Computed values

We ran DFT-PBEsol on Sc3AlN4 [Pmmn] and found that its atomic volume is 10.5 A^3/atom.

We ran EAM (force field) on Co8Pt3 [C2/m] and found that its atomic volume is 12.0 A^3/atom.

We ran DFT-PBEsol on MgZnSSe [R3m] and found that its atomic volume is 22.5 A^3/atom.

When Ag4Al3 [Fmmm] is calculated with SevenNet-0 (machine-learned potential), the atomic volume is 16.9 A^3/atom.

When Sc₆Co₃AsP₂ [C2] is calculated with vdW-DF3-opt2, the atomic volume is 16.5 A^3/atom.

When Tl₂HfCl₄I₂ [C2/m] is calculated with DFT-PBEsol, the atomic volume is 31.2 A^3/atom.

When V₄Pt [R3̄m] is calculated with DFT (r2SCAN), the atomic volume is 13.5 A^3/atom.

When CaAu₂SiS₄ [I222] is calculated with DFT (r2SCAN), the atomic volume is 23.4 A^3/atom.